Calculated properties

1. PtPd4 in R-3m, +2% uniaxial strain along [0001]: PBEsol lattice constant a 2.726 Å, lattice constant c 34.36 Å, density 13.98 g/cm³, mean distance to the nearest neighbour 2.726 Å, shortest distance from Pd to its first shell of neighbours 2.726 Å, longest distance from Pd to its first shell of neighbours 2.792 Å